hydroxylated bixbyite In2O3(111), with 3.4 bridging OH per nm², Zn atom (in HOZn; bonded to O, and to 2 O of the surface) of the adsorbed product of the step O-ZnEt* + H2O → O-Zn(OH)* + C2H6 (earlier: ZnEt2 binds at O-H and loses Et as C2H6), coverage 0.56 per nm² / HSE06 ΔSCF on r²SCAN+rVV10 geometries (remark: its lab check passed, but had no case like this; its calibration, in a metal, may not carry over; the product may have lower forms) / Zn 2p3/2 core ionization energy (relative to the vacuum level of the surface with no adsorbate, calibrated using one experimental peak): 1026.84 eV
a-In–Ga–Zn–O with cation ratio In:Ga:Zn = 3:1:1, O atom (bonded to 3 In and 1 Zn; 3.95 Å from the defect) at an O vacancy holding one H (charge +1; as H on metal; the missing O was bonded to 3 In and 1 Zn; nearest metals In at 2.1 Å, In at 2.2 Å, Zn at 2.2 Å, In at 2.4 Å and Ga at 2.9 Å) / HSE06 on r²SCAN geometries (remark: such values missed their lab check; a learned potential made the glass) / ¹⁷O NMR quadrupolar coupling parameter C_Q: -1.27 MHz
wurtzite GaN in P6₃mc, hexagonal, Moᵢ, net charge +3, electron spin 3/2, roughly Cs local symmetry / PBEsol on HSE06 geometries / total net spin on gallium atoms: 0.26 electrons / total net spin on molybdenum atoms: 1.92 electrons / total net spin on nitrogen atoms: 0.82 electrons
reactant complex of the gas-phase protolysis TiCp(OH)Cl2 + H2O → TiCp(OH)2Cl + HCl, 2S+1 = 1 / r²SCAN-D4//ωB97X-D3(BJ) (remark: not checked against measurements) / ΔH(298 K) relative to separated reactants: -35.2 kJ mol⁻¹
a-C:H with a hydrogen content of 36 at.% (simulation cell C₉₆H₅₄), reaction C=C + NH3 → C(NH2)-CH of one molecule with one C=C bond, at one 1.35 Å bond picked as typical, with the attacked C bonded to 3 C, and the double bond's other C to 1 H and 2 C at angles of 120° and 124° to the bond / transition-state theory on r²SCAN+rVV10 (remark: not checked against measurements; the glass is a bond-switching model; no tunnelling or back reaction) / log10 of the frequency factor in s⁻¹ at 25 °C, zero-point term included: 10.2 / log10(k/s⁻¹) at 400 °C, with the molecule already next to the bond: -19.0 / log10 per-bond rate (s⁻¹, equilibrated with 1 bar of gas, 400 °C): -21.2 / log10 of the frequency factor in s⁻¹ at 400 °C, zero-point term included: 9.7 / log10(k/s⁻¹) at 900 °C, with the molecule already next to the bond: -7.0 / log10 per-bond rate (s⁻¹, equilibrated with 1 bar of gas, 900 °C): -10.2
a-GaZnO (Ga:Zn = 1:5), O atom (bonded to 1 Ga and 2 Zn; 1.90 Å from the defect) at interstitial H (charge +1; as a hydroxyl; nearest metals Zn at 2.4 Å, Zn at 2.5 Å, Zn at 2.6 Å, Zn at 2.6 Å and Ga at 2.8 Å) / r2SCAN (remark: not checked against measurements; a learned potential made the glass; without the cell's charged background, about 0.2 eV higher per unit of positive charge; with the core hole its sign may differ) / initial-state O 1s core-level binding energy shift relative to the O average in the defect-free film: 0.88 eV / initial-state O 1s core-level binding energy shift relative to the same atom in the defect-free structure: 0.62 eV
outward diffusion of Cl at the Si-terminated tetragonal WSi2(112) surface, 1.2 Cl atoms/nm², from its most stable site 2.15 to 4.3 Å deep to that on the surface / BEEF-vdW on rescaled rev-vdW-DF2 geometries (remark: not checked against measurements; metastable, as a structure with a displaced host atom lies lower; the saddle leads to a state with a displaced host atom; not the effective barrier, as the route passes a lower minimum that would trap the atom) / saddle-point energy relative to the initial site, ZPE not included: 0.19 eV
Ru(0001) with a quarter monolayer of atomic oxygen adsorbed at hcp hollows in a (2×2) arrangement, F atom (bonded to C) of intact adsorbed CF2, at a coverage of 0.99/nm² / r²SCAN ΔSCF on r²SCAN+rVV10 geometries (remark: not checked against measurements; at best metastable, as a reacted form is lower) / F 1s BE shift (after adding the work function of the surface without adsorbates, reference: F attached to C in CF₂ vapor): -4.43 eV / F 1s BE shift, initial-state part (adsorbate-free surface WF added, reference: F bonded to C in gas-phase CF₂): -0.96 eV / electronic relaxation part of the work-function-corrected fluorine 1s XPS shift vs. F attached to C in CF₂ vapour (Φ of the adsorbate-free surface added): -3.47 eV
MFM capacitor at V = 0 (film: Pca21 ZrO₂ (001), both electrodes: Ta (110)), 8 cation monolayers, bcc tantalum epitaxially strained to the film, atomically sharp interfaces, single domain, P measured from cubic fluorite / RPBE on r²SCAN+rVV10 geometries (remark: the same calculation in r2SCAN+rVV10 missed its lab check; includes any change in the interface's bonding) / electron barrier change ΔΦ_n upon polarization switching (away from the electrode minus toward it): -0.45 eV
zincite (ZnO), nearest-neighbor Vac_O–In_Zn pair, net spin moment: 1 μB for charge +2, 0 μB for charge +1 / r2SCAN (remark: one charge is never the lowest (negative U); the pair isn't bound at some charges; one charge would lose its carrier to a band; this method missed its lab check) / (2+/1+) charge transition level above the VBM: -0.27 eV / (2+/1+) charge transition level below the CBM: 1.53 eV
H-terminated Ge(110) (one H per surface Ge atom), etch step (*Ge)(*GeH)2GeF + HCl(g) → (*GeH)2GeClF + *GeH (HCl breaking the Ge-Ge back bond), 1.36 nm² supercell / r²SCAN+rVV10 (remark: its k-points omit Γ, so the gap may be too wide) / highest occupied level of the slab relative to the vacuum level before reaction: -5.18 eV / vacuum-aligned LUMO level of the starting slab: -3.05 eV
the reactant complex of the gas-phase abstraction Si(CH3)4 + O → Si(CH2)(CH3)3 + OH, triplet / ωB97X-D3(BJ) / carbon–hydrogen distance for the bond that the reaction cleaves: 1.10 Å / Mayer bond order of the C–H bond broken in the reaction: 0.93 / d(O–H) for the bond formed by the reaction: 2.61 Å / O–H Mayer BO (bond made in the reaction): 0.00